DFT results

Sc6GeTe5 [C2/m] | r2SCAN | average nearest-neighbor distance around Te (CN = 6) 2.984 Å
cubic SnIrRuMg [F-43m], (110) facet, 4.4 Å film | PBEsol | DOS near E<sub>F</sub> (about ±0.2 eV) 1.103 states/eV per atom
rhombohedral RbCsHCl [R3m], (11-20) facet, 6.8 Å film | r2SCAN | valence band maximum below the vacuum level 3.65 eV
cubic GaPu<sub>3</sub> [Pm-3m], (311) facet, 5.4 Å film | PBEsol+SOC (remark: not the ground state) | calculated bandgap 0.00 eV